Calculated properties

Task: estimate the PET-OMat-S (machine-learned potential) result for the (11-20) facet of CdHgS2 (cadmium mercury sulfide) (P3m1) (d_slab = 4.1 Å).
Answer: surface energy 0.2 J m-2

Task: estimate the vdW-DF-cx result for the (100) facet of CaMgSb2 (calcium magnesium antimonide) (Pmmn) (d_slab = 8.7 Å) (remark: doubtful: it includes the strain energy of another functional's geometry).
Answer: surface energy 0.8 J m-2

Task: estimate the EAM (force field) result for the (001) facet of AuAg intermetallic (Pmma) (d_slab = 15.0 Å).
Answer: surface energy 1.2 J m-2

Task: estimate the HSE06 result for In3Al2P4Sb(11-20) surface (R3m) (d_slab = 6.2 Å).
Answer: surface energy 0.7 J m-2

Task: estimate the LDA result for the (110) surface of CrGeO4 (I41md) (6.6 Å film) (remark: doubtful: it includes the strain energy of another functional's geometry).
Answer: surface energy 1.5 J m-2

Q: What does rVV10 give for the (100) surface of CaNiAsN (P4/nmm) (7.3 Å film) (remark: doubtful: it includes the strain energy of another functional's geometry)?
A: The surface energy is 1.2 J m-2.

Task: estimate the HSE06 result for the (111) facet of WIr3 intermetallic (Pm-3m) (d_slab = 8.9 Å) (remark: doubtful: it includes the strain energy of another functional's geometry).
Answer: surface energy 2.6 J m-2

Task: estimate the r2SCAN result for Ag2GeSTe2(100) surface (Cmc2_1) (d_slab = 19.5 Å).
Answer: surface energy 0.1 J m-2

Task: estimate the PBEsol result for the (001) facet of Sc2GaSn3 intermetallic (I4_1/amd) (d_slab = 22.6 Å).
Answer: surface energy 1.0 J m-2

Q: What does r2SCAN+rVV10 give for ZrTi2GeO8(010) surface (Cmm2) (d_slab = 9.9 Å)?
A: The surface energy is 1.3 J m-2.

Q: What does PBEsol give for the (001) facet of Mn2Pt6Ni intermetallic (Fmmm) (d_slab = 17.4 Å) (remark: not the ground state)?
A: The surface energy is 2.3 J m-2.

Task: estimate the PBEsol result for the (100) surface of RuIn3 (Pnma) (7.3 Å film).
Answer: surface energy 1.4 J m-2

Task: estimate the TM result for the (010) facet of PtSi2 (platinum silicide) (Pnnm) (d_slab = 12.0 Å) (remark: doubtful: it includes the strain energy of another functional's geometry).
Answer: surface energy 1.6 J m-2

Task: estimate the HSE06 result for the (110) facet of Sc4AgZn intermetallic (P4/mmm) (d_slab = 9.2 Å) (remark: doubtful: it includes the strain energy of another functional's geometry).
Answer: surface energy 1.1 J m-2

Task: estimate the r2SCAN+rVV10 result for the (110) facet of Ni3Cu intermetallic (P4/mmm) (d_slab = 3.5 Å).
Answer: surface energy 2.6 J m-2

Q: What does HSE06 give for the (001) facet of BeAs2 (beryllium arsenide) (P2_1/c) (d_slab = 11.0 Å)?
A: The surface energy is 1.0 J m-2.